compound & space group & case & method & remark & result \\
\hline
FrK2As & Fm-3m & Ba substituting for K, 1 in 16 & hybrid DFT (HSE06) & - & calculated gap between filled and empty levels 0.000 eV \\
(112̄0) Sc₄Pt₂CuZn surface & R3̄m, #166 & slab thickness = 4.6 Å & HISS & - & work function 3.6 eV \\
Nb4Cu8AlGa3 & I4/mmm & - & DFT (r2SCAN) & - & density 8.345 g/cm³; mean distance to the nearest neighbour 2.593 Å; lattice constant a 5.653 Å; lattice constant c 13.90 Å; mean distance from Al to its 12 nearest neighbours 2.633 Å; mean distance from Ga to its 12 nearest neighbours 2.633 Å \\
Ca₃C₃Cl₂ & Cmcm, #63 & - & evGW@r2SCAN & - & calculated widest gap near the Fermi level 3.063 eV; calculated gap between filled and empty levels 3.063 eV \\
Hf₂S₃Se & Pm, #6 & sheet, 4-layer slab & r2SCAN+D3(BJ) & doubtful: two programs disagree under rVV10 & hole mass (harmonic mean over directions) 0.247 m_e \\
V₅S₈ & C2/m, #12 & Zn on the S site (site 2 of 3), 1 out of 16 & DFT (r2SCAN) & doubtful & lattice constant a 11.32 Å; lattice constant b 6.755 Å; lattice constant c 8.048 Å; mean distance from the doped site to its 3 nearest neighbours 2.736 Å; change in volume per atom 1.306 % \\
ScIn₂GaO₆ & Cm, #8 & - & hybrid DFT (HSE06) & - & calculated widest gap near the Fermi level 3.690 eV; calculated gap between filled and empty levels 3.690 eV \\
HgZn4STe4 & R3m & (11-20) surface, 4.3 Å film & DFT (LDA) & - & ionization potential 5.7 eV \\
(111) L12 Co₃Pd surface & - & slab thickness = 6.2 Å & v2-sregTM & - & net magnetic moment 1.5 μB per atom \\
2H-CuAlO₂ & P6₃/mmc, #194 & Ti on the Al site, 1 out of 18 & hybrid DFT (HSE06) & - & substitution energy 0.7 eV \\
HfZr₂Pd & P4/mmm, #123 & neutral Hf self-interstitial, 32-atom cell, chemical potentials of the pure elements & PET-OMat-S (machine-learned potential) & - & formation energy 4.1 eV \\
AgSbTe₂ & C2/m, #12 & - & DFT (r2SCAN) & - & shortest distance between two atoms 2.994 Å \\